At the r²SCAN+rVV10 with HSE06 band edges level, Br_Se in VTl3Se4 (space group I-43m, No. 217) (remark: further charges may be stable) shows a number of unpaired electrons in the -1 charge state of 2.
According to r²SCAN with HSE06 band edges, O_i in V2Zn4O9 (space group P21, No. 4) has a number of unpaired electrons in the +2 charge state of 2.
At the r²SCAN with HSE06 band edges level, Re_Si in α-Si3N4 (space group P31c, No. 159) (site 6c at 0.08 0.51 0) shows a number of unpaired electrons in the +3 charge state of 0.00.